First-principles data

(010)-oriented ZnVO3 surface (Cmcm, orthorhombic), 10.2-Å-thick slab by HSE06 => mean distance to the nearest neighbour 1.805 Å, distance between the film's outermost nuclei 9.749 Å, shortest distance between two atoms 1.569 Å
(001)-oriented Sn3Se4 surface (C2/m, monoclinic), 12.4-Å-thick slab by r2SCAN => mean distance to the nearest neighbour 2.674 Å, distance between the film's outermost nuclei 11.33 Å, shortest distance between two atoms 2.588 Å
YPt2In (P21/m), (010) surface, 8.7 Å film by r2SCAN => mean distance to the nearest neighbour 2.772 Å, distance between the film's outermost nuclei 6.649 Å, shortest distance between two atoms 2.724 Å
(101)-oriented RhAuIn4 surface (P4/mmm, tetragonal), 14.8-Å-thick slab by r2SCAN => mean distance to the nearest neighbour 2.737 Å, distance between the film's outermost nuclei 13.02 Å, shortest distance between two atoms 2.684 Å